DFT results

| formula | symmetry | system | method | result |
|---|---|---|---|---|
| trigonal intermetallic Fe₇Al₂ | P3̄m1, #164 | - | r2SCAN meta-GGA | lowest optical-branch frequency at the BZ center (negative for an imaginary mode) 119.9 cm^-1 |
| tetragonal intermetallic AuPd₂Sn | P4/mmm, #123 | - | DFT (PBEsol) | lowest optical-branch frequency at the BZ center (negative for an imaginary mode) 86.79 cm^-1; phonon resistivity ρph perpendicular to c at T = 300 K 32.79 μΩ cm; phonon contribution to the c-axis resistivity at 300 K 27.46 μΩ cm; λe-ph 0.654; electron mean free path at 300 K 3.502 nm |
| rhombohedral TlAsF₆ | R3̄m, #166 | same cell size and shape as TlSbF₆ | DFT (PBEsol) | lowest optical-branch frequency at the BZ center (negative for an imaginary mode) 10.33 cm^-1; mean electronic dielectric constant ε∞ 2.284; long-wavelength index of refraction (isotropic average) 1.511; optical birefringence (extraordinary minus ordinary) 0.031 |
| zircon-type GdAsO₄ | - | - | HSE06 hybrid DFT | lowest optical-branch frequency at the BZ center (negative for an imaginary mode) 100.8 cm^-1 |